r2SCAN+rVV10 run on Ta3N5 in non-crystalline form, reaction Ta-N + H2 → Ta-H + H-N of one molecule with one Ta-N bond, at one 2.2 Å bond picked for a low transition state and for a low product, with the attacked Ta bonded to 6 N, and the leaving N to 3 Ta at angles of 94° and 172° to the bond, with the molecule beside it, before it reacts (remark: a learned potential made the glass) finished: QTAIM charge of the attacked Ta center = 2.57 e, q_Bader(leaving N) = -1.48 e, q_Bader(attacking H of the molecule) = 0.11 e, Bader charge on the transferred H atom = -0.16 e